Simulation summary

[r2SCAN meta-GGA] trigonal niobium subnitride (Nb₂N) (P3̄1m), tantalum hopping between interstitial positions (remark: not checked against measurements; a lower, disordered structure isn't counted): energy cost of the true interstitial over the most stable form, where it replaces a host atom on its site = 0.32 eV